Calculated properties

* aminated monoclinic HfO2(001) (bridging NH2: 3.8 nm⁻², bridging OH: 3.8 nm⁻²), C atom (in C7H5CoO2; bonded to H, 2 C and Co; one of 5 alike) of reacted CoCp(CO)2 (turned into C7H7CoNO2 (with NH2 from the slab, on Hf)), coverage = 0.95/nm2: PBEsol ΔSCF on r²SCAN+rVV10 geometries (remark: its lab check passed, but had no case like this; the surface is metastable, as it has a lower form; other products may be lower; less sure, as electrons probably drifted into a level that the hole pulls down) C 1s core ionization energy (relative to the vacuum level of the surface with no adsorbate, calibrated using one experimental peak) 289.18 eV